{"compound": "BaSrSi4", "space_group": "I-4m2", "system": "(100) surface, 9.0 Å film", "method": "DFT (LDA)", "remark": "doubtful: it includes the strain energy of another functional's geometry", "surface energy [J/m2]": 0.9}
{"compound": "face-centered cubic Au(110) surface", "system": "11.4 Å thick film", "method": "PET-OMAD-S (machine-learned potential)", "surface energy [J/m2]": 1.2, "experiment": "Au (fcc, Fm-3m): mean surface energy = 1.4 J/m² (solid surface tension)"}
{"compound": "AgAl3", "space_group": "P-6m2", "system": "(11-20) surface, 10.1 Å film", "method": "DFT-r2SCAN", "surface energy [J/m2]": 1.0}
{"compound": "In5P3Sb2", "space_group": "R3m", "system": "(11-20) surface, 6.5 Å film", "method": "r2SCAN+D4", "surface energy [J/m2]": 0.6}
{"compound": "rutile HfO2(001) surface", "system": "6.4 Å thick film", "method": "SevenNet-0 (machine-learned potential)", "surface energy [J/m2]": 1.5}
{"compound": "CuAl7(110) surface", "space_group": "Pmmm", "system": "4.6 Å thick film", "method": "MACE-MPA-0 (machine-learned potential)", "surface energy [J/m2]": 0.7}
{"compound": "rock-salt ZrN(001) surface", "system": "9.1 Å thick film", "method": "DFT-PBEsol", "surface energy [J/m2]": 1.7}
{"compound": "Pd2LiBi(110) surface", "space_group": "Fm-3m", "system": "6.8 Å thick film", "method": "DFT-PBEsol", "surface energy [J/m2]": 0.8}
{"compound": "rutile TiO2(100) surface", "space_group": "P42/mnm", "system": "9.2 Å thick film", "method": "DFT-PBE", "remark": "doubtful: it includes the strain energy of another functional's geometry", "surface energy [J/m2]": 0.6, "experiment": "TiO2 (rutile, P42/mnm): mean surface energy = 2.2 J/m² (anhydrous surface)"}
{"compound": "ordered GaP0.5Sb0.5(11-20) surface", "space_group": "P3m1", "system": "6.2 Å thick film", "method": "DFT-PBEsol", "remark": "doubtful: it includes the strain energy of another functional's geometry", "surface energy [J/m2]": 0.5}
{"compound": "Ba2N(11-20) surface", "space_group": "R-3m", "system": "7.9 Å thick film", "method": "DFT-PBEsol", "surface energy [J/m2]": 0.3}
{"compound": "Sn2Sb2Te5(010) surface", "space_group": "Cm", "system": "12.4 Å thick film", "method": "PET-MAD-S 1.6 (machine-learned potential)", "surface energy [J/m2]": 0.1}
{"compound": "ordered Mg0.25Zn0.75O(010) surface", "space_group": "Amm2", "system": "7.9 Å thick film", "method": "rigid-ion Morse (force field)", "surface energy [J/m2]": 2.9}
{"compound": "ordered GaP0.5As0.5(11-20) surface", "space_group": "P3m1", "system": "7.8 Å thick film", "method": "DFT-PBEsol", "surface energy [J/m2]": 0.7}
{"compound": "ordered Ta0.5Nb0.5N(100) surface", "space_group": "Imm2", "system": "5.9 Å thick film", "method": "PET-OMAD-S (machine-learned potential)", "surface energy [J/m2]": 2.9}
{"compound": "alpha-V2O5", "space_group": "Pmmn", "system": "(010) surface, 5.8 Å film", "method": "DFT (LDA)", "surface energy [J/m2]": 0.9}